When LaVSe4 (space group P2/m) is calculated with r2SCAN+D3(BJ)-ATM (remark: doubtful: it includes the strain energy of another functional's geometry), the formation energy is -1.17 eV atom⁻¹.
We ran SCAN on AuGaSn (space group No. 107) (remark: doubtful: it includes the strain energy of another functional's geometry) and found that its formation energy is 0.04 eV atom⁻¹.
When HgZn2S2Se (space group P3m1) is calculated with SevenNet-0 (machine-learned potential), the formation energy is -0.54 eV atom⁻¹.
We ran r2SCAN+D3(BJ) on ordered InTe0.25Se0.5S0.25 (space group No. 156) (remark: doubtful: it includes the strain energy of another functional's geometry) and found that its formation energy is -0.61 eV atom⁻¹.
When Ru3Co (space group Pmm2) is calculated with PET-OMat-S (machine-learned potential), the formation energy is 0.09 eV atom⁻¹.
We ran LDA on HfTa2MoC4 (space group No. 25) (remark: doubtful: it includes the strain energy of another functional's geometry) and found that its formation energy is -0.58 eV atom⁻¹.
When ordered HgS0.5Se0.5 (space group No. 166) is calculated with PBE, the formation energy is 0.01 eV atom⁻¹.
We ran PET-OMat-S (machine-learned potential) on WMo2N3 (space group No. 187) and found that its formation energy is -0.42 eV atom⁻¹.
We ran LDA on ordered SnGe0.5Si0.5O3 (space group No. 146) (remark: doubtful: it includes the strain energy of another functional's geometry) and found that its formation energy is -2.09 eV atom⁻¹.
We ran PBEsol on TiWAl6 (space group No. 123) and found that its formation energy is -0.28 eV atom⁻¹.
We ran optB88-vdW on rock salt hafnium(III) nitride (space group No. 225) and found that its formation energy is -2.10 eV atom⁻¹. In experiments on it, the formation enthalpy is -88.2 kcal/mol (B1, 298 K).
We ran MACE-MPA-0 (machine-learned potential) on In2GaSb3 (space group Cm) and found that its formation energy is -0.13 eV atom⁻¹.